First-principles data

We ran DFT-r2SCAN on a slab model of the (110) surface of Ta3MnRu2 (about 9 Å thick) and found that its calculated band gap is 0.00 eV. We ran DFT-HSE06 on the (110) surface of In2AlAs3 (C2221) (11.3 Å film) and found that its calculated band gap is 1.39 eV. We ran DFT-HSE06 on the (11-20) face of trigonal PtCu2 (P-3m1) (4.0 Å film) and found that its calculated band gap is 0.00 eV. When the (0 0 1) face of orthorhombic Sc2InN3 (Pmmn) (9.6 Å film) is calculated with HSE12, the calculated band gap is 0.87 eV.